Calculated properties

DFT-PBEsol gives TaAg$_2$Al$_3$ (P4mm) a volume of 16 Å³ per atom.